We ran HSE06 hybrid DFT on an N-vacancy center plus extra Cl in the near-interface region of the Si$_{3}$N$_{4}$/Si(001) structure (at a depth of 0.1 Å in the Si from interface 1) (remark: one site in one model; the defect moves or rebonds away from this site; includes a wider rearrangement of the stack; this method missed its lab check) and found that its transition level above valence band of Si (+2/0) is 0.11 eV.
When a missing Si atom near the interface of SiO$_{2}$ with Si(001) (model 3) (4.9 Å into the Si from interface 1, Si coordination 4) is calculated with HISS (remark: one site in one model; a nearby site is lower; a lower state of another sort isn't counted; a broken-symmetry spin state; the same calculation in HSE06 missed its lab check), the transition level above valence band of Si (+1/0) is 0.23 eV and the transition level above valence band of Si (0/-1) is 1.00 eV.
We ran HISS on V_Si near the interface of HfO$_{2}$/SiO$_{2}$ on Si(110) (4.4 Å into the Si from interface 4, the lower (110) face of Si against SiO2, at a site bonded to 4 Si) (remark: one site in one model; a nearby site is lower; a lower state of another sort isn't counted; a broken-symmetry spin state; the same calculation in HSE06 missed its lab check) and found that its transition level above valence band of Si (+1/0) is 0.20 eV and its transition level above valence band of Si (0/-1) is 1.07 eV.
We ran r2SCAN meta-GGA on a regular Si-Si bond with added NH near the interface of Si4O5N2 on Si(001) (in the amorphous Si$_{4}$O$_{5}$N$_{2}$, 0.1 Å away from interface 2) (remark: one site in one model; one charge is only metastable; a lower structure may be missing; the same calculation in HSE06 missed its lab check) and found that its transition level above valence band of Si (+2/+1) is -0.07 eV.